Na₂Pb₃S₄ (C2/m, No. 12) (temperature: 300) was studied in r2SCAN+rVV10, where its LTC in the direction of easiest heat flow at 300 K from the phonon Boltzmann equation at the r2SCAN level equals 1.27 W/mK, its lattice contribution to the thermal conductivity at 300 K (directional average, single isotope per element, r2SCAN + BTE) equals 1.02 W/mK, its four-phonon contribution to the total scattering rate of heat-carrying phonons at 300 K (BTE, r2SCAN) equals 17.0 %, its MFP below which phonons contribute 50% of κ_lat at 300 K (r²SCAN, BTE) equals 17.7 nm, its lattice contribution to the thermal conductivity along a at 300 K (Boltzmann transport, r2SCAN functional) equals 0.94 W/mK and its b-axis lattice thermal conductivity at 300 K from the Boltzmann transport equation with r2SCAN equals 1.27 W/mK.

Hf₆NiAl₂ (P-62m, No. 189) (temperature: 300) was studied in r2SCAN (remark: without scattering by electrons; metallic, and in good metals electrons carry most of the heat; the lattice part leaves out scattering by electrons, so may be too high), where its LTC in the direction of easiest heat flow at 300 K from the phonon Boltzmann equation at the r2SCAN level equals 3.25 W/mK, its lattice contribution to the thermal conductivity at 300 K (directional average, single isotope per element, r2SCAN + BTE) equals 3.25 W/mK, its lattice contribution to the thermal conductivity along a at 300 K (Boltzmann transport, r2SCAN functional) equals 3.23 W/mK, its b-axis lattice thermal conductivity at 300 K from the Boltzmann transport equation with r2SCAN equals 3.23 W/mK and its lattice thermal conductivity along the c axis at 300 K (BTE, r2SCAN) equals 3.25 W/mK.

Mg₂Cd₂TeSe₃ (C2, No. 5) (temperature: 300) was studied in r2SCAN, where its LTC in the direction of easiest heat flow at 300 K from the phonon Boltzmann equation at the r2SCAN level equals 5.19 W/mK, its lattice contribution to the thermal conductivity at 300 K (directional average, single isotope per element, r2SCAN + BTE) equals 5.10 W/mK, its four-phonon contribution to the total scattering rate of heat-carrying phonons at 300 K (BTE, r2SCAN) equals 16.0 %, its MFP below which phonons contribute 50% of κ_lat at 300 K (r²SCAN, BTE) equals 140.7 nm, its lattice contribution to the thermal conductivity along a at 300 K (Boltzmann transport, r2SCAN functional) equals 4.96 W/mK and its b-axis lattice thermal conductivity at 300 K from the Boltzmann transport equation with r2SCAN equals 5.02 W/mK.

NiOsO₄ (Cmmm, No. 65) (temperature: 300) was studied in r2SCAN (remark: without scattering by electrons or spins), where its LTC in the direction of easiest heat flow at 300 K from the phonon Boltzmann equation at the r2SCAN level equals 37.21 W/mK, its lattice contribution to the thermal conductivity at 300 K (directional average, single isotope per element, r2SCAN + BTE) equals 25.12 W/mK, its lattice contribution to the thermal conductivity along a at 300 K (Boltzmann transport, r2SCAN functional) equals 20.61 W/mK, its b-axis lattice thermal conductivity at 300 K from the Boltzmann transport equation with r2SCAN equals 16.27 W/mK and its lattice thermal conductivity along the c axis at 300 K (BTE, r2SCAN) equals 37.21 W/mK.